Calculations on an osmium substitutional on aluminum (OsAl) in aluminium nitride (charge -1, spin 1, about C3v symmetry, nucleus: N with 4 Al at 1.86 to 1.90 Å, 4.79 Å from the atom with the most spin, mean of 6 alike) with r2SCAN on HSE06 geometries (remark: in a test radical the isotropic part was over 25% off the all-electron value) yield an isotropic hyperfine parameter A_iso of ¹⁴N of 1.62 MHz and a dipolar hyperfine coupling T of ¹⁴N (A∥ = A_iso + 2T) of 0.22 MHz.